DFT results

compound; space group; theory; transverse wave speed cT in a polycrystalline solid [km/s]; elastic-constant Debye temperature TD [K]
MgZnSc₃AlO₈; R3m; rigid-ion Morse (force field); 4.362; 646.5
Pd12InPb3; Im-3m; MACE-MPA-0 (machine-learned potential); 1.968; 254.3
Al₄Ta₃NbO₁₆; Immm; MACE-MPA-0 (machine-learned potential); 4.090; 616.1
Cs2Ca2BrCl5; I4/mmm; DFT (PBE); 2.085; 213.9
TiVSiGe; Cm; PET-OMat-S (machine-learned potential); 3.247; 440.6
Si4Ge3C; P-43m; PET-OMat-S (machine-learned potential); 3.625; 454.4
MoW2Al; Imm2; PET-MAD-S 1.6 (machine-learned potential); 2.854; 379.2
Cs₅Sr₂BiSb₂; I4mm; PET-OMat-S+D3(BJ) (machine-learned potential); 1.373; 124.7
ScAlGa₂O₆; Cm; MACE-MPA-0 (machine-learned potential); 2.741; 418.0
Al₅InGa₂P₂As₆; Pm; GFN1-xTB (tight binding); 2.609; 308.1
Zn₄Te₂SeS; P4̄2m; MACE-MPA-0 (machine-learned potential); 2.113; 238.0
Ti₅NiBPbSi; Pm; MACE-MPA-0 (machine-learned potential); 3.218; 430.9
Hg₃Zn₃Se₃TeS₂; P31m; DFT (PBE); 1.696; 189.8
In₃GaAs₂P₂; Amm2; MACE-MPA-0+D3(BJ) (machine-learned potential); 2.261; 255.4
CaCuPt4; Cmmm; PET-OMAD-S (machine-learned potential); 2.180; 282.2
Sn₄S₅Te₂Se; Cm; PET-OMat-S (machine-learned potential); 1.955; 214.8